According to r2SCAN ΔSCF on r2SCAN+rVV10 geometries, a surface Ru atom (bonded to 9 Ru, and to C of the adsorbate; 0.1 Å above the adsorbate-free surface's top heavy atom; one of 3 alike) beside intact adsorbed CF on clean Ru(0001) surface (surface coverage 0.99 nm⁻²) (remark: its lab check passed, but had no case like this) has an E_B(Ru 3d5/2) (E_F = 0, calibrated to one experimental line) of 279.73 eV, a Ru 3d5/2 BE shift from the substrate signal of -0.26 eV, an initial-state contribution to the Ru 3d5/2 core-level shift relative to the substrate peak of -0.24 eV and a Ru 3d5/2 core-level shift from the substrate line (final-state part only) of -0.02 eV.

At the BEEF-vdW on rescaled rev-vdW-DF2 geometries level, I in place of one Zr atom 4.3 Å below the Si-terminated ZrSi2(021) surface (axes c < a < b, I relaxes off the site) (remark: the same calculation in rev-vdW-DF2 missed its lab check on pure metals) shows a ΔE for host + HI(g) → host with I replacing one Zr + ½ H2(g) + Zr(s) of 6.58 eV.

At the r2SCAN level, Al0.75Sc0.25N with 8.33% cation-site Y doping in the layered-hexagonal (h-BN-type) phase, layers held planar (fully relaxed Al32Sc12Y4N48 supercell, one special quasi-random structure) (remark: not checked against measurements) shows a lattice parameter a of 3.458 Å and a c of 4.351 Å.

According to r2SCAN+rVV10, a surface Co atom (bonded to 9 Co, and to Cl of the adsorbate; level with the adsorbate-free surface's top heavy atom; one of 6 alike) beside reacted MoOCl4 (split into Cl2MoO (on Co) and 2 × Cl (on Co)) on bare Co(0001) (coverage 1.19 per nm²) (remark: other products may be lower) has a shortest Co–Co bond length of 2.41 Å, a length of the longest cobalt–cobalt bond of 2.55 Å and a r(Co_surf–Cl_ads) of 2.31 Å.

At the r2SCAN level, an O atom (bonded to 3 Ga; 3.30 Å from the defect) at an O vacancy holding one H (charge +1; as H on metal; the missing O was bonded to 3 Ga; nearest metals Ga at 1.8 Å, Ga at 2.0 Å, Ga at 2.3 Å, Zn at 3.2 Å and Ga at 3.3 Å) in non-crystalline Ga-Zn oxide of metal composition Ga:Zn = 2:1 (remark: not checked against measurements; a learned potential made the glass; without the cell's charged background, about 0.2 eV higher per unit of positive charge; with the core hole its sign may differ) shows an initial-state chemical shift of the O 1s binding energy from its mean in the defect-free film of 0.14 eV and an O 1s BE shift (initial state only, same atom, defective minus pristine) of 0.37 eV.

According to RPBE, a manganese-vacancy complex (Mn_Ta–Va_Ta) in alpha-Ta (at the energy minimum of the migration path) (remark: the same calculation in PBEsol missed its lab check) has a defect relaxation volume of -16.2 Å3.

At the rev-vdW-DF2 level, *HCO → *CH + *O on the Co/Si-terminated CoSi2(110) facet (remark: this method missed its lab check) shows a reaction barrier measured from the adsorbed reactant of 0.43 eV.

At the r2SCAN+rVV10 level, the reaction AlMe2(OiPr) → AlMe(OiPr)* + Me* (AlMe2(OiPr) = isopropoxodimethylaluminium) on clean Mo(110) surface (supercell area of 1.12 nm²) shows a d_TS(Al–C) of the bond cleaved in the reaction of 2.97 Å and a lower bound on the magnitude of the imaginary vibrational frequency at the transition state of 181 cm⁻¹.

According to r2SCAN+rVV10, one CH4 molecule in amorphous SiO2 (at one cell's lowest site, centred 3.01 Å from the nearest atom of the undisturbed glass, closest contact H to O 2.68 Å, at rest) (remark: a learned potential made the glass) has an ω_harm of the guest (highest mode, fixed host) of 3160 cm⁻¹, a harmonic vibrational frequency of the guest's 2nd highest mode with the glass atoms frozen of 3150 cm⁻¹, a 3rd highest harmonic vibrational wavenumber of the guest in the rigid glass of 3130 cm⁻¹, a 4th highest harmonic vibrational wavenumber of the guest in the rigid glass of 3020 cm⁻¹, a 5th highest harmonic vibrational wavenumber of the guest in the rigid glass of 1540 cm⁻¹ and a 6th highest harmonic vibrational wavenumber of the guest in the rigid glass of 1540 cm⁻¹.

According to RPBE//rev-vdW-DF2, the reaction hfac* → CHC(CF3)O* + CF3CO* on Ir(211) (hfac: hexafluoroacetylacetonate) (remark: not checked against measurements) has a reaction energy for separately adsorbed reactants and products of -0.75 eV.

At the r2SCAN+rVV10 on rescaled rev-vdW-DF2 geometries level, the Si-terminated C54-TiSi2(111) surface with one Si atom at 0.6 Å depth replaced by Sb (Sb relaxes to an off-site position, axes chosen so that a < b < c) (remark: the same calculation in rev-vdW-DF2 missed its lab check on pure metals; the clean surface is partly reconstructed) shows a substitution energy E_sub with SbH3 gas minus 3/2 H2 as the Sb reservoir and solid Si as the Si reservoir of -1.69 eV and an E_seg (vs. equivalent site 4.4 Å deep, negative when this site is preferred) of -1.53 eV.

According to PBEsol on HSE06 geometries, hafnium substituting for indium adjacent to interstitial oxygen (Hf_In–O_i) in ZnGaInO4 (P2/m) (Ga and Zn ordered in rows, charge 0, spin 1/2, on the In site with 6 O at a mean 2.19 Å, about Cs symmetry, nucleus: In with 6 O at 2.08 to 2.31 Å, 2.08 Å from the atom with the most spin, mean of 2 alike) (remark: this charge is never the stable one) has a ¹¹⁵In nuclear quadrupole coupling constant of 233 MHz and a net spin within the atom's Voronoi cell of -0.003 electrons.

According to ωB97X-D3(BJ), gaseous Al(NCO)⁺ (doublet, cation of: (isocyanato)aluminium) has a Hirshfeld partial charge on aluminum of 1.08 e, a Hirshfeld charge on the isocyanato ligand of -0.08 e, a net Hirshfeld spin population at the Al site of 0.93 and a Hirshfeld spin population on the isocyanato ligand of 0.07.

At the rev-vdW-DF2 level, CH3C(ads) on HfSi(210) (Si-term., b < c < a) shows a shortest interfacial C–Si bond, adsorbate C to surface Si of 1.88 Å, a shortest interfacial C–Hf bond, adsorbate C to surface Hf of 2.13 Å, an internal C-C bond length of the adsorbate of 1.50 Å and a longest intra-adsorbate C-H bond length of 1.14 Å.

According to RPBE//rev-vdW-DF2, the reaction WOCl2* → WCl2* + O* on W(110) (remark: this method puts whole depositions too far uphill) has a reaction energy for separately adsorbed reactants and products of -0.72 eV.

At the dielectric-dependent range-separated hybrid r2SCAN level, B on Se's site in free-standing monolayer 2H-WSe2 shows a lowest-energy charge state for a mid-gap Fermi level of -1 e, a highest stable charge state of 1 e and a lowest stable charge state of -1 e.

At the r2SCAN level, the fluorine interstitial (F_i) in Al3YN4 (Cm) (ordered phase of the alloy) (remark: the guest may have taken a host atom's site; this charge state isn't settled) shows a Bader charge of the F atom in charge state +3 of -0.92 e.

According to ωB97M-V//ωB97X-D3(BJ), gaseous MoO(OEt)⁺ (triplet, cation of: ethoxooxomolybdenum) (remark: the singlet is spin-contaminated, so the true gap is probably about twice this) has a singlet–triplet splitting ΔE_ST (singlet minus triplet, no ZPE) of 0.32 eV.

At the PBE0-D3(BJ)//ωB97X-D3(BJ) level, the gas-phase dissociative ionization e⁻ + AlCl2(NMe2) → AlCl(NMe2)⁺ + Cl + 2 e⁻ (remark: not checked against measurements) shows a reaction threshold energy from thermochemistry at 0 K of 12.16 eV.

At the ωB97X-D3(BJ) level, gaseous SiH(CF3) (name: hydrido(trifluoromethyl)silicon) shows an interatomic distance d(Si-H) of 1.513 Å, an interatomic distance d(Si-C) of 1.968 Å and a ∠C–Si–H of 90 deg.

At the RPBE//rev-vdW-DF2 level, the reaction Al(EtCp)(CH3)2* → Al(CH3)2* + (EtCp)* on Al/Co-terminated CoAl(110) (remark: this method puts whole depositions too far uphill) shows a reaction energy for separately adsorbed reactants and products of -0.51 eV.

At the ωB97M-V without VV10//ωB97X-D3(BJ) level, gaseous AlH2Et (name: ethyldihydridoaluminium) shows a μ_tot of 0.75 D.

According to r2SCAN+rVV10, polar orthorhombic (Pca21) ZrO2 with Sr on 3.12% of the cation sites and compensating vacancies on 1.56% of the O sites (epitaxial constraint: polar phase (111), biaxial strain -3%, orientation of lowest energy for this phase, 1 SQS, Zr31SrO63) (remark: not checked against measurements) has a shortest axis of the pseudocubic unit cell of 5.026 Å, an intermediate pseudocubic lattice parameter of 5.044 Å and a longest edge of the pseudocubic cell of 5.216 Å.

According to transition-state theory on rev-vdW-DF2//r2SCAN+rVV10, the reaction Hf(NMe2)4 → Hf(NMe2)3* + NMe2* (Hf(NMe2)4 = tetrakis(dimethylamido)hafnium) at a full inhibitor layer of 3-hexyne (bound by hexyne → C6H9* + ½ H2; 2.7 per nm²), less one molecule per cell, on clean Cu(111) surface (1.48 nm² periodic slab, gas held at 10 Pa) (remark: not checked against measurements; an unconfirmed saddle; the inhibitors move aside, over an unknown barrier; the product can fall back, so it assumes a further step that takes 1 s; with estimated vibrations) has a log10 of net reaction events per site per second at 150 °C, disregarding competing reactions of -27.9, a log10 of net reaction events per site per second at 250 °C, disregarding competing reactions of -26.1 and a log10 of net reaction events per site per second at 350 °C, disregarding competing reactions of -24.8.